Calculated properties

* bare Mo(110), tricarbonyl(trimethylenemethane)ruthenium adsorbed on a full inhibitor layer of pyridine (bound by pyridine → C5H4N* + ½ H2; 4.6 per nm²), less one molecule per cell,, 1.54 nm² cell: r2SCAN+rVV10 shortest C···C distance between the molecule and an inhibitor 3.06 angstrom, Δz of the precursor's Ru from the undisturbed layer's top heavy atom, positive above it 3.0 angstrom, Bader charge of the adsorbate -0.03 e